Simulation summary

At the GGA-PBEsol level, a neutral N vacancy in Zr2InN [P63/mmc] shows a change of the net moment by a vacancy of 0.00 μB. At the r²SCAN level, neutral V_S in Zr₃ZnS [Cmcm] shows a change of the net moment by a vacancy of 0.00 μB. At the r²SCAN level, neutral V_W in α-La₂W₂O₉ shows a change of the net moment by a vacancy of 0.00 μB. At the r2SCAN+rVV10 level, a neutral Sb vacancy in AgSbTe [Pnma] shows a change of the net moment by a vacancy of 0.00 μB. According to r²SCAN, a neutral N vacancy in Zr6CN5 [C2/m] has a change of the net moment by a vacancy of 0.00 μB. At the r²SCAN level, neutral V_Ga in LaGaTe₂ [R3̄m] shows a change of the net moment by a vacancy of 0.00 μB. According to r²SCAN, a neutral O vacancy in delafossite CuCoO2 [R-3m] has a change of the net moment by a vacancy of 0.00 μB. At the r2SCAN+U level, neutral V_O in Li₂Mn₃Si₃O₁₀ [C2/c] shows a change of the net moment by a vacancy of 0.00 μB. According to r²SCAN, neutral V_Al in GdPd₂Al₃ [P6/mmm] has a change of the net moment by a vacancy of 0.00 μB. According to r2SCAN+rVV10, a neutral Te vacancy in Tb4Sb3Te [Pm-3m] (remark: 4f moments left out) has a change of the net moment by a vacancy of 0.00 μB. At the r2SCAN+rVV10 level, neutral V_Ga in Y₆GaTe₃Se₂ [C2/m] shows a change of the net moment by a vacancy of 0.00 μB. According to r²SCAN, neutral V_O in MgNi₄O₆ [Cmcm] has a change of the net moment by a vacancy of 4.31 μB. According to r2SCAN+U, a neutral Ni vacancy in BaSrNiWO6 [F-43m] has a change of the net moment by a vacancy of 0.00 μB. According to r²SCAN, neutral V_Ba in BaAg₂Ge₂ [I4/mmm] has a change of the net moment by a vacancy of 0.00 μB. According to r²SCAN, neutral V_Nb in B-niobium(V) oxide [C2/c] has a change of the net moment by a vacancy of 1 μB. At the r2SCAN+rVV10 level, neutral V_Mg in ordered Mg₀.₅Hg₀.₅Te [I4̄2d] shows a change of the net moment by a vacancy of 0.00 μB. At the r²SCAN level, neutral V_N in Ca₂TaN₃ [C2/c] shows a change of the net moment by a vacancy of 1 μB. At the r²SCAN level, neutral V_Mg in ordered Mg₀.₇₅Zn₀.₂₅Te [P4̄3m] shows a change of the net moment by a vacancy of 0.00 μB. According to r²SCAN, neutral Vac_C in V₄GaC₂ [Cmcm] has a change of the net moment by a vacancy of 0.28 μB. According to r²SCAN, neutral V_N in SrCuN [Pnma] (remark: unsure) has a change of the net moment by a vacancy of 0.00 μB. At the r²SCAN level, a neutral O vacancy in InSnO2 [R-3m] shows a change of the net moment by a vacancy of 0.00 μB. According to r²SCAN, neutral V_S in KIrS₂ [R3̄m] has a change of the net moment by a vacancy of 0.00 μB. At the r²SCAN level, neutral V_N in Zr₂TiN [Immm] shows a change of the net moment by a vacancy of 0.00 μB. According to r²SCAN, neutral V_Nb in Sr₅Nb₄O₁₅ [P3̄c1] has a change of the net moment by a vacancy of 1 μB. According to r²SCAN, neutral Vac_N in CsVN₂ [Fd3̄m] has a change of the net moment by a vacancy of 0.00 μB. According to r²SCAN, a neutral O vacancy in Sc3VO6 [R-3] has a change of the net moment by a vacancy of 2 μB. At the r2SCAN+rVV10 level, neutral V_Se in GaGeSe [R3̄m] shows a change of the net moment by a vacancy of 0.00 μB. According to r²SCAN, neutral V_Zn in ordered Cd₀.₇₅Zn₀.₂₅S [P4̄3m] has a change of the net moment by a vacancy of 0.00 μB. According to r²SCAN, neutral V_O in KNd₂NbO₆ [C2/m] (remark: 4f moments left out) has a change of the net moment by a vacancy of 0.00 μB. At the r²SCAN level, neutral V_Ga in Ga₂Te₃ (gallium(III) telluride) [Cc] shows a change of the net moment by a vacancy of 0.64 μB. At the r²SCAN level, neutral V_Cu in AgCuZnSiTe₄ [I4̄] shows a change of the net moment by a vacancy of 0.00 μB. According to r²SCAN, neutral V_In in Zr₇In₃N₂ [Cmmm] has a change of the net moment by a vacancy of 2.01 μB.